DFT results

LaCuGe2 (Cmcm) by r²SCAN => calculated band gap 0.0 eV
BaSrRu2Te2O12 (C2) by HSE06 => net magnetic moment 0.2 μB per atom
tetragonal Ga2 Si1 V5 (I4/mcm) by HSE06 => density of states within about 0.4 eV of the Fermi level 0.396 states/eV per atom, shear modulus (Hill average) 93.31 GPa, Young's modulus (Hill average) 240.6 GPa, elastic constant C11 373.5 GPa, elastic constant C12 80.49 GPa, elastic constant C13 125.8 GPa
CuInTe2 (I-42d), Sc substituting for Cu, 1 in 8 by PBEsol (remark: doubtful) => net spin moment of the cell 0.500 μB, largest spin moment on one atom 0.170 μB
TaNb2WC4 (R3m) by PET-OMat-S (machine-learned potential) => formation energy -0.4 eV per atom
tetragonal Hf4 Mo1 Pd3 (P4/mmm), (1 1 0) facet, 11.5 Å film by r2SCAN+SOC => work function 4.1 eV
orthorhombic ordered ScZr₁.₅Ti₁.₅P₂ (Pmm2) by HSE06 => calculated band gap 0.0 eV
trigonal Br6 Cs2 Mn1 Sr1 (P3̄m1) by PET-OMat-S (machine-learned potential) => bulk modulus 8 GPa